1. SiH2I2 on a β-Si3N4(0001) substrate with NH2 and NH areal densities of 6.0 and 6.0 nm⁻², respectively, coverage 0.67 per nm², intact: r2SCAN+rVV10 minimum Si-N distance between adsorbate Si and surface N 1.97 Å, minimum H-bond length, surface N-H···I (H···acceptor distance) 2.88 Å, largest change in I–Si bond distance upon adsorption 0.270 Å, largest change in Si–H bond distance upon adsorption 0.001 Å
2. SiCl2 adsorbed on TiN(111), with a full layer of NH in the places of the next N, coverage 1.08 per nm², intact: r2SCAN+rVV10 (remark: an idealized termination) minimum Si-N distance between adsorbate Si and surface N 1.76 Å, minimum H-bond length, surface N-H···Cl (H···acceptor distance) 2.52 Å, largest change in Si–Cl bond distance upon adsorption 0.134 Å